{"compound": "TlAuTe", "space_group": "P213", "method": "DFT (PBEsol)", "net moment [μB per atom]": 0.00}
{"compound": "RaAl2Se4", "space_group": "C222", "method": "HSEsol", "net moment [μB per atom]": 0.00}
{"compound": "MnPd2As", "space_group": "I4/mmm", "method": "r2SCAN meta-GGA", "net moment [μB per atom]": 1.02}
{"compound": "MoTc2Ga2Ge4", "space_group": "I4mm", "method": "r2SCAN meta-GGA", "net moment [μB per atom]": 0.00}
{"compound": "HfTe", "space_group": "R-3m", "method": "r2SCAN+rVV10", "net moment [μB per atom]": 0.00}
{"compound": "GaAlTe2", "space_group": "P-6m2", "method": "r2SCAN+D4", "net moment [μB per atom]": 0.00}
{"compound": "LuYFe3Co", "space_group": "R-3m", "method": "r2SCAN meta-GGA", "net moment [μB per atom]": 1.15}
{"compound": "Y2CuGa", "space_group": "Amm2", "method": "r2SCAN meta-GGA", "net moment [μB per atom]": 0.09}
{"compound": "Hf3IrPt2Sn3", "space_group": "I-4m2", "method": "DFT (PBE)", "net moment [μB per atom]": 0.00}
{"compound": "AgRuF6", "space_group": "R-3", "method": "r2SCAN meta-GGA", "net moment [μB per atom]": 0.00}
{"compound": "Cs2HfBr4F2", "space_group": "I4/mmm", "method": "r2SCAN+rVV10", "net moment [μB per atom]": 0.00}
{"compound": "Mn5Fe2Se8", "space_group": "I-4m2", "method": "r2SCAN+rVV10", "remark": "the magnetic order is undecided", "net moment [μB per atom]": 1.00}
{"compound": "CaMo3N6", "space_group": "P6_3/mcm", "method": "r2SCAN+rVV10", "net moment [μB per atom]": 0.17}
{"compound": "AgTe", "space_group": "Cmcm", "method": "DFT (PBE)", "net moment [μB per atom]": 0.00}
{"compound": "Cs2NaMn3P3", "space_group": "P4/nmm", "method": "r2SCAN+rVV10", "net moment [μB per atom]": 0.00}
{"compound": "WMoH2Br4", "space_group": "C2/m", "method": "r2SCAN+U", "net moment [μB per atom]": 0.00}
{"compound": "Si2B2ON4", "space_group": "C2", "method": "r2SCAN meta-GGA", "net moment [μB per atom]": 0.00}
{"compound": "KCuHfS3", "space_group": "Cmcm", "method": "DFT (PBE)", "net moment [μB per atom]": 0.00}
{"compound": "NbSbO", "space_group": "P4/nmm", "method": "r2SCAN meta-GGA", "net moment [μB per atom]": 0.38}
{"compound": "Ca3HgTl", "space_group": "Pmc2_1", "method": "r2SCAN meta-GGA", "net moment [μB per atom]": 0.00}
{"compound": "La8Ni2Sb5", "space_group": "P1", "method": "r2SCAN meta-GGA", "net moment [μB per atom]": 0.00}
{"compound": "GdCo2IrB2", "space_group": "Cmmm", "method": "r2SCAN meta-GGA", "net moment [μB per atom]": 0.00}
{"compound": "Na3P", "space_group": "Fm-3m", "method": "HSE06 hybrid DFT", "net moment [μB per atom]": 0.00}
{"compound": "Li4TiS4", "space_group": "P-43m", "method": "HSEsol", "net moment [μB per atom]": 0.00}